First-principles data

[r2SCAN+D3(BJ)-ATM] SnGe3 (Pmm2, #25): formation energy = 0.06 eV/atom
[DFT-PBEsol] Cr5MnRh6 (Cmmm, #65) (remark: not the ground state; doubtful): formation energy = -0.07 eV/atom
[SevenNet-0 (machine-learned potential)] Hf3CoNi2Al3 (P-62m): formation energy = -0.63 eV/atom
[SevenNet-0 (machine-learned potential)] Ti3Ru2Fe (P4/mmm, #123): formation energy = -0.67 eV/atom
[WC] Cu4In4Se5S3 (Imm2) (remark: doubtful: it includes the strain energy of another functional's geometry): formation energy = -0.42 eV/atom
[PET-MAD-S 1.6 (machine-learned potential)] Rh8InGaAl6 (I4/mmm, #139): formation energy = -1.01 eV/atom
[DFT-r2SCAN] Ta4Mo (I4/m, #87): formation energy = -0.10 eV/atom
[DFT-r2SCAN] MgCu4Bi (F-43m, #216): formation energy = 0.01 eV/atom
[DFT-HSE06] Nb5Te4 (I4/m) (remark: doubtful: it includes the strain energy of another functional's geometry): formation energy = -0.51 eV/atom
[SevenNet-l3i5 (machine-learned potential)] ZnO (I4/m): formation energy = -1.35 eV/atom; vs lab value: ZnO (wurtzite, P63mc): formation enthalpy = -1.816 eV/atom (298.15 K)
[DFT (LDA)] Sn3Ge5Si4 (Pm, #6): formation energy = 0.08 eV/atom
[DFT-PBEsol] NaPdTl2F6 (I4/mmm, #139): formation energy = -1.76 eV/atom
[DFT-r2SCAN] Ti4RhCo (P4/mmm, #123): formation energy = -0.47 eV/atom
[r2SCAN+D3(BJ)-ATM+SOC] La2GaN3 (C2/c): formation energy = -1.31 eV/atom
[DFT-PBEsol] BaPb3V2O8 (Amm2, #38): formation energy = -1.94 eV/atom
[DFT-HSE06] MgGaAlSe2S2 (C2, #5): formation energy = -1.10 eV/atom
[OFR2] Cu2InGaSe4 (I-4): formation energy = -0.40 eV/atom
[MACE-MPA-0 (machine-learned potential)] RbPtO6I (P312, #149): formation energy = -0.89 eV/atom
[MACE-MPA-0 (machine-learned potential)] Hf5Zr3Pt2Cu2 (Cm, #8): formation energy = -0.46 eV/atom
[DFT-HSE06] CoNiCu5 (C2/c, #15) (remark: doubtful: it includes the strain energy of another functional's geometry): formation energy = 0.05 eV/atom
[SCAN] La3Al3Ga2SnO14 (P321, #150) (remark: doubtful: it includes the strain energy of another functional's geometry): formation energy = -3.11 eV/atom
[DFT-HSE06] Ru2CoCuAl4 (P4mm, #99) (remark: doubtful: it includes the strain energy of another functional's geometry): formation energy = -0.64 eV/atom
[DFT-HSE06] SrAs2O6 (P6_3/mcm, #193): formation energy = -1.83 eV/atom
[PET-MAD-S 1.6 (machine-learned potential)] Rb2InBiBr5Cl (P1, #1): formation energy = -1.46 eV/atom